Calculated properties

DFT-r2SCAN gives HfInO6Ta (P42nm) a bulk modulus of 217 GPa.
r²SCAN+rVV10 gives As2Pd3Se8 (P-3m1) a bulk modulus of 21 GPa.
DFT-r2SCAN gives NbMoSi2N5 (P3m1) a bulk modulus of 110 GPa.
r²SCAN+rVV10 gives Cs4HfSe4 (P-43n) a bulk modulus of 18 GPa.
r²SCAN+rVV10 gives NbRbS2 (P63/mmc) a bulk modulus of 79 GPa.
r²SCAN+rVV10 predicts that Ca3PbSe4 (Pm-3m) has a bulk modulus of 54 GPa.
DFT-r2SCAN gives AlGaN2 (Pmc21) a bulk modulus of 204 GPa.
DFT-r2SCAN gives GaNaSn2 (Pna21) a bulk modulus of 40 GPa.
r²SCAN+rVV10 gives Br2Cd2I2Te3 (P-3m1) a bulk modulus of 21 GPa.
DFT-r2SCAN predicts that BeCoFeTa (F-43m) has a bulk modulus of 236 GPa.
DFT-r2SCAN predicts that MgBe3Te4 (I-42m) has a bulk modulus of 53 GPa.
r²SCAN+U gives MgO2V (P4mm) a bulk modulus of 177 GPa.
DFT-r2SCAN predicts that BeIr (Pm-3m) has a bulk modulus of 271 GPa.
r²SCAN+D4 predicts that O4SeZr (P212121) has a bulk modulus of 37 GPa.
r²SCAN+rVV10 predicts that Cs3VTe4 (Pnma) has a bulk modulus of 14 GPa.
DFT-r2SCAN gives Al4Fe2Ga2Ru9Ta (C2/m) a bulk modulus of 233 GPa.
DFT-r2SCAN predicts that Cu2Te4TiZn (P31) has a bulk modulus of 30 GPa.
r²SCAN+rVV10 gives KAl3SnP4 (P63mc) a bulk modulus of 62 GPa.
r²SCAN+rVV10 gives K4Te3S3 (P1) a bulk modulus of 20 GPa.
DFT-r2SCAN gives Al12Er3Ru4 (P63/mmc) a bulk modulus of 134 GPa.
DFT-r2SCAN gives CrMnSiV2 (P212121) a bulk modulus of 100 GPa.
DFT-r2SCAN predicts that BrCl2RbZn (Pnma) has a bulk modulus of 14 GPa.
DFT-r2SCAN predicts that Si2ON2 (Aea2) has a bulk modulus of 178 GPa.
r²SCAN+rVV10 predicts that B3FN2O (P21) has a bulk modulus of 48 GPa.
DFT-r2SCAN predicts that Ni7Pd (Fm-3m) has a bulk modulus of 194 GPa.
DFT-r2SCAN gives Nb2SeS (P-6m2) a bulk modulus of 171 GPa.
DFT-PBEsol gives C5Ta9 (R-3m) a bulk modulus of 275 GPa.
r²SCAN+rVV10 gives HgZrHSCl (P3m1) a bulk modulus of 36 GPa.
r²SCAN+U predicts that CuPtF6 (P-1) has a bulk modulus of 47 GPa.
DFT-r2SCAN gives Cs2SrSiSe4 (P21/c) a bulk modulus of 19 GPa.
DFT-r2SCAN gives AlIrSi6 (R-3) a bulk modulus of 136 GPa.
DFT-r2SCAN predicts that B2MgNi3 (P6/mmm) has a bulk modulus of 201 GPa.